According to r²SCAN+rVV10 with HSE06 band edges, scandium-site vanadium in BiScTe$_3$ [R3m, No. 160] has a number of unpaired electrons (q = 0) of 2 and a number of unpaired electrons (q = -1) of 3.
According to DFT-r2SCAN, PtY₂S [#63] has a shortest Y–S distance of 2.78 Å and a shortest Y–Pt distance of 2.83 Å.
According to r²SCAN+rVV10, the (011) surface of Cl$_5$K$_2$ORe [Pnma, No. 62] (outermost layer KCl, subsurface Cl and O, from the bulk band edges) has a CBM depth below vacuum of 4.13 eV.
At the PBE0 level, hafnium-site lanthanum adjacent to hafnium-site tungsten in monoclinic HfO$_2$ (remark: some electrons of La_Hf–W_Hf(-4) may be the host's own) shows a (4−/2−) defect level above the top of the valence band of 5.94 eV.
According to r²SCAN with HSE06 band edges, tantalum-site vanadium in wolframite-type GaO$_4$Ta [P2/c, No. 13] (remark: further charges may be stable) has a number of unpaired electrons (q = +4) of 0.00, a number of unpaired electrons (q = +3) of 1, a number of unpaired electrons (q = +2) of 0.00, a number of unpaired electrons (q = +1) of 1, a number of unpaired electrons (q = 0) of 0.00 and a number of unpaired electrons (q = -1) of 1.
According to DD-RSH-CAM, a vacancy on the oxygen sublattice in BaO$_{10}$Sc$_2$Si$_3$ [P2$_1$/m, No. 11] (4f site at (0.46, 0.14, 0.17)) (remark: further charges may be stable) has a (0/2+) defect level above the top of the valence band of 5.22 eV and a (0/2+) defect level below the bottom of the conduction band of 3.55 eV.
At the r²SCAN with HSE06 band edges level, interstitial H in CdPdF6 [R-3] shows a number of unpaired electrons (q = +1) of 0.00, a number of unpaired electrons (q = 0) of 1 and a number of unpaired electrons (q = -1) of 2.
At the DFT-r2SCAN level, the (110) surface of HfTiN [Cmmm] (ending in half a plane of Ti over N) shows a vacuum work function of 3.35 eV.